[rVV10] SnPtTe3S [P3m1], ε_[11-20] = -1%, uniaxial: average DOS within approximately ±0.2 eV of the Fermi level = 0.517 states/eV per atom, elastic strain energy = 0.397 meV per atom, axial stress under uniaxial loading (tensile positive) = -0.542 GPa
[DFT (LDA)] ordered GaSb0.75P0.25 [P-43m], ε_[111] = -4.5%, uniaxial: average DOS within approximately ±0.2 eV of the Fermi level = 0.034 states/eV per atom, elastic strain energy = 17.90 meV per atom, axial stress under uniaxial loading (tensile positive) = -4.805 GPa
[AM05] CoNb2 [I4/mcm]: average DOS within approximately ±0.2 eV of the Fermi level = 0.900 states/eV per atom
[hybrid DFT (HSE06)] NbTiGe [I4/mmm], on the lattice of HfTiGe: average DOS within approximately ±0.2 eV of the Fermi level = 0.477 states/eV per atom
[N12] ZnMoNbTi [P4mm], ε_[001] = -1%, uniaxial: average DOS within approximately ±0.2 eV of the Fermi level = 0.852 states/eV per atom, average Fermi velocity = 2.868 10⁵ m/s, elastic strain energy = 0.877 meV per atom, axial stress under uniaxial loading (tensile positive) = -1.574 GPa
[DFT (LDA)] PtPdNa4H4 [Cmmm]: average DOS within approximately ±0.2 eV of the Fermi level = 0.072 states/eV per atom
[DFT (PBEsol)] RhPtMo6 [Pm-3] (remark: doubtful): average DOS within approximately ±0.2 eV of the Fermi level = 1.114 states/eV per atom
[hybrid DFT (HSE06)] CuRu4Ta3 [Pmmm], ε_[001] = +4.5%, uniaxial: average DOS within approximately ±0.2 eV of the Fermi level = 0.112 states/eV per atom, elastic strain energy = 26.76 meV per atom, axial stress under uniaxial loading (tensile positive) = 12.59 GPa